Simulation summary

formula & symmetry & system & theory & remark & result \\
\hline
SnCsAs & P6$_3$mc & - & r2SCAN meta-GGA & - & cell volume per atom 36.2 Å^3/atom \\
PdTa2O6 & Immm & - & HSE06 hybrid DFT & - & calculated direct gap E$_g$^dir 2.12 eV \\
AgCu3O2 & R-3m & temperature: 300 & Boltzmann equation in PET-MAD, on a structure that the potential relaxed and DFT didn't & - & proportion of lattice thermal conductivity due to interband phonon tunnelling at room temperature (Boltzmann transport, machine-learned interatomic potential) 6.11 %; 4-phonon scattering normalised by total scattering for heat-transporting modes at room temperature (phonon Boltzmann equation, MLFF) 17.7 %; cutoff MFP giving half of the total lattice thermal conductivity at room temperature by the BTE with a machine-learned force field 6.7 nm; lattice thermal conductivity κ$_a$ at room temperature (Boltzmann transport, ML potential) 2.55 W/mK; κ$_{lat}$ along the b axis at room temperature from the phonon Boltzmann equation with a machine-learned potential 2.55 W/mK; lattice contribution to the c-axis thermal conductivity at room temperature from Boltzmann transport theory with a machine learning potential (MLP) 3.38 W/mK \\
ZnMoTi$_2$ & Fm$\bar{3}$m & spin-orbit: if heavy & linear response in r2SCAN & - & electron-phonon interaction constant λ 0.78 \\
ordered Ga$_{1.5}$Al$_{1.5}$O$_4$ & Cm & - & HSE06 hybrid DFT & - & largest eigenvalue of the κ$_l$ tensor at room temperature (HSE06 + BTE) 29.96 W/mK \\
GaZn$_5$ & P$\bar{6}$m2 & - & r2SCAN meta-GGA & - & cell volume per atom 15.0 Å^3/atom \\
Ga$_6$ON$_5$ & P3m1 & (10$\bar{1}$1) face & r2SCAN meta-GGA & - & surface energy per unit area 1.69 J/m² \\
HfP$_2$O$_6$ & P2$_1$ & - & r2SCAN meta-GGA & - & calculated electronic band gap 5.39 eV \\
Co$_3$Mn$_3$Ge$_2$Si & P$\bar{6}$2m & (10$\bar{1}$1) face & r2SCAN meta-GGA & - & WF 4.26 eV \\
LiMg2BTe4 & I-42m & - & B3LYP & without LO-TO splitting & highest phonon wavenumber at q = 0 (without LO–TO splitting) 475 1/cm \\
Ba(IO$_3$)$_2$ (barium iodate) & Cc & - & r2SCAN+rVV10 & - & bulk modulus B$_0$ 35 GPa \\
Sc$_3$Cu$_2$AgSe$_6$ & P31m & temperature: 900, bands: hse06, carriers: holes, doping: 19 & phonons at Γ and the response to a field (r2SCAN) & - & AMSET input static dielectric constant ε$_0$ 21.0; effective polar optical phonon energy ħω_po 29 meV \\